DFT results

Crystal  Space group  Case  Method  Sulfur adsorption energy predicted by a machine-learning interatomic potential on a structure optimised by the potential rather than by DFT [eV]
Ag37Bi2  P-3  (10-10) surface, slab: large  learned potential, on a structure that it relaxed and DFT didn't  -0.84